DFT results

According to DFT-PBEsol, AlGaIn2P4 (R3m, No. 160) (at 3 GPa) has a frequency of the lowest Γ-point optical mode (negative values denote imaginary frequencies) of 42.79 cm^-1.

According to PET-OMat-S+D3(BJ) (machine-learned potential), In2BPAs2 (I-4m2, No. 119) has a Voigt–Reuss–Hill shear modulus of 32.90 GPa, a polycrystalline Young's modulus (Hill) of 85.75 GPa, an elastic stiffness c11 of 117.6 GPa, an elastic stiffness c12 of 37.17 GPa, an elastic stiffness c13 of 56.06 GPa and an elastic stiffness c33 of 123.2 GPa.

At the DFT-PBE level, europium telluride (EuTe) (Fm-3m, No. 225) (remark: doubtful) shows a density of states within about 0.2 eV of the Fermi energy of 0.045 states/eV per atom and a spin polarisation in the vicinity of the Fermi level of 97.17 %.

According to SCAN, rock-salt NbC (Fm-3m) (on the lattice of NbN) has a density of states within about 0.2 eV of the Fermi energy of 0.341 states/eV per atom and a mean carrier speed at the Fermi energy of 8.651 10⁵ m/s.

At the DFT (LDA) level, MoW2TaS8 (P3m1, No. 156) (remark: doubtful) shows a density of states within about 0.4 eV of the Fermi energy of 0.175 states/eV per atom.

According to PET-MAD-S 1.6 (machine-learned potential), CdHgZnS3 (P3m1) has an elastic stiffness c44 of 16.45 GPa, a VRH Poisson's ratio of 0.364, a longitudinal sound speed in the polycrystalline material of 3.907 km/s, a speed of sound (shear waves, polycrystal) of 1.808 km/s and a Debye temperature from elastic wave velocities of 211.4 K.

At the SevenNet-0+D3(BJ) (machine-learned potential) level, NdLaO3 (P3m1, No. 156) shows a formation energy of -3.51 eV per atom.

According to SCAN, ordered InSe0.5S0.5 (R3m, No. 160) has a reciprocal of the direction-averaged inverse hole effective mass of 0.218 m₀.